TiVW(100) in P4/nmm, tetragonal, slab thickness = 7.7 Å by r²SCAN => surface formation energy 2.59 J/m2